1. WPt$_{2}$Cu [P4/mmm], neutral interstitial oxygen ($\mathrm{O_{i}}$), 32-atom cell, from the pure elements: DFT-r2SCAN defect formation energy 1.30 eV
2. La3ZnIn2 [P4/mmm], (110) surface, 5.3 Å film: BLYP (remark: doubtful: it includes the strain energy of another functional's geometry) surface energy 0.63 J/m²